- a-InGaZnO<sub>4</sub> (low density, 5.53 g/cc), O atom (neighbours In at 2.07 Å (which has 4 O), In at 2.13 Å (5 O), In at 2.13 Å (5 O); 2.58 Å from the defect) at an O vacancy holding one H (charge 0; as H on metal; the missing O was bonded to 3 In and 1 Ga; nearest metals In at 1.9 Å, Zn at 2.1 Å, In at 2.3 Å, Ga at 3.0 Å and Ga at 3.5 Å): HSE06 on r2SCAN geometries (remark: not checked against measurements; a learned potential made the glass; this form is never the stable one in HSE06) Fermi contact coupling A<sub>iso</sub> of ¹⁷O -103 MHz, ¹⁷O hyperfine coupling A<sub>xx</sub> (smallest-magnitude principal value) -91.0 MHz, ¹⁷O hyperfine principal value (intermediate in magnitude) -92.0 MHz, oxygen-17 principal hyperfine parameter A of largest magnitude -125 MHz